Calculated properties

According to PBE, a neutral Al vacancy in In3AlO6 [R3] (40-atom cell) has a calculated largest gap near E_F of 1.598 eV and a calculated E_gap (HOMO-LUMO) of 0.000 eV.